Simulation summary

Calculations on Sr2Mg2Ge3 (Cmcm, no. 63) with r2SCAN yield an electron mean free path–resistivity product λρ_0 of 68.3 10⁻¹⁶ Ω m², a ρλ along the best axis of 40.6 10⁻¹⁶ Ω m², a worst-axis ρλ product of 127.5 10⁻¹⁶ Ω m² and a current spin polarization P (majority minus minority) of 0.00 %.
Calculations on HfTaAl6 (I4mm, no. 107) with r2SCAN yield an electron mean free path–resistivity product λρ_0 of 16.3 10⁻¹⁶ Ω m², a ρλ along the best axis of 13.8 10⁻¹⁶ Ω m², a worst-axis ρλ product of 25.6 10⁻¹⁶ Ω m² and a current spin polarization P (majority minus minority) of 0.00 %.
With r2SCAN, we obtain for LiHf2ZrN4 (P4/mmm, no. 123) an electron mean free path–resistivity product λρ_0 of 18.0 10⁻¹⁶ Ω m², a ρλ along the best axis of 17.9 10⁻¹⁶ Ω m², a worst-axis ρλ product of 18.0 10⁻¹⁶ Ω m² and a current spin polarization P (majority minus minority) of 0.00 %.
Calculations on K3BaBi4O12 (Im-3m, no. 229) with r2SCAN+rVV10 yield an electron mean free path–resistivity product λρ_0 of 55.9 10⁻¹⁶ Ω m², a ρλ along the best axis of 55.9 10⁻¹⁶ Ω m², a worst-axis ρλ product of 55.9 10⁻¹⁶ Ω m² and a current spin polarization P (majority minus minority) of 0.00 %.
Calculations on TaVCo2Si2 (Pmc21, no. 26) with r2SCAN yield an electron mean free path–resistivity product λρ_0 of 60.4 10⁻¹⁶ Ω m², a ρλ along the best axis of 43.6 10⁻¹⁶ Ω m², a worst-axis ρλ product of 88.2 10⁻¹⁶ Ω m² and a current spin polarization P (majority minus minority) of 0.00 %.
With r2SCAN+rVV10, we obtain for Ba2BiF2 (I4/mmm, no. 139) an electron mean free path–resistivity product λρ_0 of 31.2 10⁻¹⁶ Ω m², a ρλ along the best axis of 20.8 10⁻¹⁶ Ω m² and a current spin polarization P (majority minus minority) of 0.00 %.
Calculations on rock-salt TaC (Fm-3m) with r2SCAN yield an electron mean free path–resistivity product λρ_0 of 7.0 10⁻¹⁶ Ω m², a ρλ along the best axis of 7.0 10⁻¹⁶ Ω m², a worst-axis ρλ product of 7.0 10⁻¹⁶ Ω m² and a current spin polarization P (majority minus minority) of 0.00 %.
Calculations on Ti2GaN MAX phase with PBEsol yield an electron mean free path–resistivity product λρ_0 of 16.0 10⁻¹⁶ Ω m², a ρλ along the best axis of 13.9 10⁻¹⁶ Ω m², a worst-axis ρλ product of 17.2 10⁻¹⁶ Ω m², a current spin polarization P (majority minus minority) of 0.00 % and an anisotropy ratio of the plasma frequency (max/min) of 1.02.